DFT results

zinc orthostannate (Zn2SnO4) in Pbam, (001) plane strained biaxially by -0.5% by PBE → calculated smallest direct gap 1.155 eV
Cd2Zn2S3Se in P3m1, +1.5% uniaxial strain along [0001], other dimensions held by PBE+D4 → calculated smallest direct gap 1.075 eV
AlIn2N3 in P3m1 by PBE0 → calculated smallest direct gap 1.838 eV
marcasite FeS2 in Pnnm by HSE06 → calculated smallest direct gap 2.757 eV